Calculated properties

HSE06 on r2SCAN geometries predicts that an O atom (bonded to 3 In and 1 Ga; 3.44 Å from the defect) at interstitial H (charge -1; as a hydroxyl; nearest metals Ga at 2.4 Å, In at 2.5 Å, In at 2.6 Å, Ga at 3.1 Å and In at 3.2 Å) in amorphous In-Ga oxide (In:Ga = 1:1) (remark: such values missed their lab check; a learned potential made the glass; metals trap two of the electrons, and in HSE06 such forms are almost never as stable as charge +1; includes a lasting rearrangement of the glass) has a ¹⁷O QCC (C_Q) of -2.30 MHz.
HSE06 on r2SCAN geometries predicts that an O atom (bonded to 4 In; 3.03 Å from the defect) at an O vacancy holding one H (charge -1; as H on metal; the missing O was bonded to 2 In and 2 Zn; nearest metals In at 1.6 Å, In at 2.0 Å, Zn at 2.1 Å, Zn at 3.2 Å and Zn at 3.5 Å) in amorphous oxide with a metal composition of In:Ga:Zn = 5:1:3 (remark: such values missed their lab check; a learned potential made the glass; metals trap two of the electrons, and in HSE06 such forms are almost never as stable as charge +1) has a ¹⁷O QCC (C_Q) of -2.57 MHz.
HSE06 (relaxed in HSE06) gives H_i in a-Sn-Zn-O (Sn:Zn = 1:1) (remark: a learned potential made the glass; not checked against measurements) a σ(E_m,min) over sites, proton hop to another O, q = +1 of 0.23 eV.
PBEsol on r2SCAN+rVV10 geometries gives a polar o-phase (Pca21) Hf₀.₅Zr₀.₅O₂ (111) layer between two grounded Rh (111) contacts (6 cation planes thick, ordered alloy, fcc Rh strained to fit the film, abrupt single-domain model, polarization counted from cubic fluorite, with 1/2 O removed and 1/2 N added for each outermost cation at its top interface, polarized away from the top interface) (remark: not checked against measurements; includes any change in the interface's reconstruction) an energy change from the stoichiometric interface (relative to O2 and N2 at 0 K, uncorrected) of 2.20 eV per O replaced.
DFT-HSE06 predicts that a Mo interstitial (Moᵢ) in tetragonal perovskite barium titanate (remark: the perfect host is probably unstable at 0 K; a lower state may be missing; less sure for a partly filled d or f shell; the host's gap is unsure; this method missed its lab check) has a (+/0) level's depth below the conduction band minimum of 0.06 eV.
LAK on r2SCAN geometries gives an O atom (bonded to 3 In and 1 Zn; 3.64 Å from the defect) at an O vacancy (charge +2; the missing O was bonded to 4 In; nearest metals In at 2.2 Å, In at 2.5 Å, In at 2.5 Å, In at 2.6 Å and In at 3.1 Å) in amorphous oxide with a metal composition of In:Ga:Zn = 4:1:1 (remark: such values missed their lab check; a learned potential made the glass) a ¹⁷O QCC (C_Q) of -2.50 MHz.
r2SCAN on HSE06 geometries predicts that an O monovacancy (VO) in zircon-type ZrSiO₄ (charge +1, spin 1/2, about Cs symmetry, nucleus: Zr with 8 O at 2.11 to 2.29 Å, 3.66 Å from the atom with the most spin) (remark: this charge is never the stable one; the isotropic part lacks core polarization; in a test radical the isotropic part was over 25% off the all-electron value) has an axial hyperfine parameter b of ⁹¹Zr (defined by A∥ = a + 2b) of -2.21 MHz.
DD-PBE0 on r2SCAN+rVV10 geometries predicts that perovskite BaZrO3 with 1 In for Zr and 1 Nb for Zr in 8 formula units (lowest arrangement found, stress-free, space group P-1) (remark: not checked against measurements; its symmetry isn't settled) has a computed band-gap energy of 4.28 eV.
transition-state theory on r2SCAN+rVV10 predicts that the reaction In-O + H2 → In-H + H-O of one molecule with one In-O bond in amorphous phase of InGaZnO₄ (site: one bond selected for low TS energy, length: 2.09 Å, attacked In neighbours: 5 O, leaving O neighbours: 1 Zn + 2 In, angles to the bond at O: 93°, 132°) (remark: not checked against measurements; a learned potential made the glass; other bonds change too; may be several orders of magnitude too high; the search is unsure in glasses with a metal; reducing the cations instead may be far more favourable; no tunnelling or back reaction) has a log10 of the rate constant in s⁻¹ from the pre-reaction complex at 25 °C of 9.6.
r2SCAN+rVV10 predicts that the removal of one surface atom as GeCl(g) on H-passivated Ge(110) (one H per top Ge atom) in which 6.6 H/nm² have been swapped for Cl (1.36 nm² surface cell) (remark: not checked against measurements; an upper bound) has a ΔE_rem (minimum over sites found, any ligands supplied by the surface) of 4.20 eV.
DFT-r2SCAN gives a Si dangling bond (backed by one Ge, one O and one Si) with Sb in place of the Si near the interface of SiO2 on Si0.5Ge0.5(001) strained to Si (Si₀.₅Ge₀.₅ side of interface 2, d = 0.7 Å) (remark: one site in one model; one charge is only metastable; the same calculation in HSE06 missed its lab check) a thermodynamic charge-state transition energy (0/-1) from the valence band top of Si₀.₅Ge₀.₅ of 1.49 eV, a thermodynamic charge-state transition energy (0/-2) from the valence band top of Si₀.₅Ge₀.₅ of 1.22 eV and a thermodynamic charge-state transition energy (-1/-2) from the valence band top of Si₀.₅Ge₀.₅ of 0.95 eV.
BEEF-vdW + harmonic transition-state theory on rescaled rev-vdW-DF2 geometries and vibrations gives P diffusion into the Al/Ir-terminated IrAl(110) surface (2.0 P/nm², surface → subsurface (2.15–4.3 Å), most stable sites) (remark: not checked against measurements; a whole plane shifted sideways, so it may depend on the slab's size; a lower route may have been missed; rough, as the saddle is mainly a motion of other atoms; the saddle leads to a state with a displaced host atom) a log10 k (k in s⁻¹) at 200 °C of -50.6, a log10 k (k in s⁻¹) at 300 °C of -39.6 and a log10 k (k in s⁻¹) at 400 °C of -31.8.
r2SCAN+rVV10 gives a zero-bias MIM junction of FE Hf₀.₅Zr₀.₅O₂(001) (Pca2_1) with W(110) on both sides (8 cation planes thick, ordered alloy, bcc W strained to fit the film, single domain, polarization counted from cubic fluorite, with Sn in place of all the outermost cations at its top interface) (remark: not checked against measurements; an interface reacted) a difference in average electron barrier height of the two interfaces (polarization up minus down) of -0.10 eV, an energy difference between polarization states (up minus down) of -0.58 J/m² and a first-order offset voltage applied to the top electrode to make P_up and P_down equally stable of 0.51 V.
RPBE//rev-vdW-DF2 gives the step Co(CH₃N(CH₂)CH₂CH₂N(CH₃)CH₃)* → Co* + CH₃N(CH₂)CH₂CH₂N(CH₃)CH₃* on the (110) face of CoSi₂, Co/Si-terminated (remark: this method puts whole depositions too far uphill) a reaction energy at infinite separation of the adsorbed species of -0.62 eV.
rev-vdW-DF2 gives *H₂O → *OH + *H on Ru(0001) predosed with chlorine to 6.9 atoms nm⁻² (surface cell area 1.02 nm²) (remark: not checked against measurements) a reaction energy at infinite separation of the adsorbed species of 0.63 eV.
RPBE predicts that diffusion of the interstitial C in bulk NiAl (remark: the same calculation in r2SCAN missed its lab check) has a migration energy of 0.41 eV.
DD-PBE0 on HSE06 geometries predicts that the Ga–Mg complex (GaAl–MgAl) in theta-alumina (charge +1, spin 1, on the Al site with 4 O at a mean 1.77 Å and the Al site with 6 O at a mean 1.93 Å, about C1 symmetry, nucleus: Ga with 4 O at 1.81 to 1.85 Å, part of the defect, 4.24 Å from the atom with the most spin) has a C_Q(⁶⁹Ga) of 17.9 MHz and a spin density integrated over the atom's Voronoi cell of 0.000 electrons.
DFT-r2SCAN gives Si on Zr's site next to Si on Zr's site in monoclinic ZrO2 (P21/c) (in its lowest form at each charge) (remark: the supercell may bias an open shell's anisotropy; not checked against measurements) a slope of defect formation energy vs. (001) biaxial tensile strain, charge state +1, Fermi level at VBM of 335 meV/% and a strain derivative of the defect formation energy under uniaxial tension along [100], charge state +1, Fermi level at the VBM of 127 meV/%.
DFT-r2SCAN gives the F–Si complex (FO–SiGe) in quartz-type germanium dioxide (charge +1, C1 symmetry, local vibrational mode: the 9th highest of 9, in a phonon gap) (remark: may lie within the host's longitudinal optical band) a kinetic energy distribution (KED) fraction for the 3rd most contributing of 3 O atoms located 1.62 Å from the defect Si of 0.03 and a fractional contribution of a nearby germanium atom to the kinetic energy of the mode (3rd highest of 3 such contributions) of 0.03.
rev-vdW-DF2 gives the reaction 1/2 [RhCl(CO)2]2(g) + HCHO(g) → Rh(s) + 3 CO(g) + 1/2 H2(g) + HCl(g) (remark: this method missed its lab check, putting depositions too far uphill) a free energy of reaction, ΔG_r, at 200 °C and a partial pressure of 1 bar for each gas of -0.15 eV and a free energy of reaction, ΔG_r, at 300 °C and a partial pressure of 1 bar for each gas of -0.56 eV.
ωB97X-D3(BJ) gives the gas-phase ligand-exchange reaction TaI₅ + SiCl₄ → TaClI₄ + SiCl₃I a change in entropy from reactants to products at 298 K and 1 bar of 22.5 J/(mol K) and a ΣZPE(products) − ΣZPE(reactants) of -0.4 kJ/mol.
transition-state theory on r2SCAN+rVV10 predicts that a lone Ni ad-atom directly on InP(110), with no layer in between (remark: this method missed its lab check on barriers; the adatom is metastable, as it's lower once it enters or rearranges the surface; it lies within the top layers, so is no ordinary adatom) has a jump rate per path along the easiest diffusion direction at 25 °C of 1300 s⁻¹, a jump rate per path along the easiest diffusion direction at 100 °C of 110000 s⁻¹, a jump rate per path along the easiest diffusion direction at 250 °C of 1.6e+07 s⁻¹ and a jump rate per path along the easiest diffusion direction at 400 °C of 2.6e+08 s⁻¹.
DD-PBE0 on HSE06 geometries gives Ge on La's site next to Y on La's site in hexagonal La2O3 (P-3m1) (charge 0, spin 1/2, about Cs symmetry, nucleus: La with 7 O at 2.34 to 2.70 Å, 3.45 Å from the atom with the most spin, mean of 2 alike) (remark: this charge is never the stable one) a spin density integrated over the atom's Voronoi cell of 0.005 electrons.
optB88-vdW on rev-vdW-DF2 geometries gives an ordered monolayer of the thiol C11H24S (R-SH → RS* + H*, R = undecyl, H* on a surface anion) on uncovered (101̄0) surface of hexagonal wurtzite-type ZnO (4.47 molecules/nm², 3 per cell) (remark: this kind of calculation missed its lab check; such changes were mostly too negative) a work function change upon coating (vacuum level shift, no band bending) of -0.83 eV.
LAK on r2SCAN geometries gives a Zn atom (bonded to 3 O; to 4 O without the defect; 3.46 Å from the defect) at an O vacancy holding two H (charge +2; as one H on metal and a hydroxyl; the missing O was bonded to 2 In and 2 Zn; nearest metals In at 2.1 Å, In at 2.2 Å, Zn at 2.6 Å, Zn at 3.1 Å and Zn at 3.2 Å) in amorphous oxide with a metal composition of In:Ga:Zn = 2:1:3 (remark: such values missed their lab check; a learned potential made the glass) a ⁶⁷Zn NQCC (C_Q) of 51.0 MHz.
PBEsol + harmonic transition-state theory on rescaled r2SCAN geometries and vibrations predicts that Ar migration by the interstitial mechanism in Ti (P63/mmc) (in the fastest direction, within the (001) plane, under 1 bar of Ar, as if the solution stayed dilute and no compound formed) (remark: not checked against measurements) has a log10 permeability in atoms/(m·s) at 100 °C of -73.0, a log10 permeability in atoms/(m·s) at 400 °C of -33.3 and a log10 permeability in atoms/(m·s) at 800 °C of -14.8.
DFT-r2SCAN gives the V_Ti–H complex in titanium silicon carbide (Ti₃SiC₂) (No. 194) (most stable of the nonequivalent Ti vacancy sites, H neighboring 3 Ti, one Si displaced from its regular site to a lattice site of Ti) a H vibrational energy ħω (lowest of three modes, frozen host lattice) of 124 meV, a ħω_2 of H in the frozen host (ω_1 ≤ ω_2 ≤ ω_3) of 141 meV and a ħω_max of the three H modes (fixed host) of 143 meV.
PBEsol at r2SCAN's lattice predicts that As on N's site next to B on Ga's site in wurtzite GaN (P63mc) (charge 0, Cs symmetry) has a ⟨d(B–N)⟩ over 3 N neighbors of the defect B of 1.629 Å.
DFT-r2SCAN predicts that an O atom (bonded to 1 In, 1 Ga and 1 Zn; 2.98 Å from the defect) at an O vacancy holding two H (charge +2; as one H on metal and a hydroxyl; the missing O was bonded to 3 In and 1 Zn; nearest metals Zn at 1.9 Å, In at 2.1 Å, In at 2.2 Å, Ga at 3.7 Å and In at 3.8 Å) in amorphous In-Ga-Zn oxide (In:Ga:Zn = 2:1:2) (remark: not checked against measurements; a learned potential made the glass; without the cell's charged background, about 0.2 eV higher per unit of positive charge; with the core hole its sign may differ) has an O 1s XPS binding energy shift (initial-state approximation) referenced to the mean of all O sites in the defect-free film of -0.27 eV and a change in the atom's initial-state O 1s binding energy on introducing the defect of -0.01 eV.
LDA + Kubo-Greenwood on PBEsol geometries predicts that random vacancies on the Nb sublattice of triniobium aluminide (Nb₃Al) (No. 223) (8% of Nb sites, equivalent to 6.2 per 100 total lattice sites, no thermal vibrations, isotropic average) has a ρ_0 of 77.8 uOhm cm and a residual electrical resistivity normalized by defect concentration of 12 μΩ cm per % of sites.
r2SCAN+rVV10 gives an isolated nickel adatom on the (111) surface of copper subjected to 3% tensile biaxial strain a nearest-neighbor Cu distance at the lowest-energy site of 2.34 Å, an adatom height at the lowest-energy site, relative to the outermost atom of the clean surface of 1.76 Å, a Bader charge at the preferred adsorption site of 0.08 e, an unsigned Hirshfeld spin moment of the adatom in its ground-state adsorption site of 1.09 Bohr magnetons and a ΔE(hcp − fcc) of 0.014 eV.
ωB97M-V/SMD//B3LYP-D4 with no outer waters gives aqueous [Cd(C2H8N2)(OH)(H2O)2]⁺ (distorted trigonal bipyramidal, singlet, ligand bound by 2 amine N; ligand, in any protonation state: ethylenediamine) an ε_HOMO of -9.868 eV, a LUMO level (possibly a diffuse orbital) of 0.575 eV, an implicit solvation energy of -333.5 kJ/mol and a dipole moment μ about the centre of mass of 9.61 D.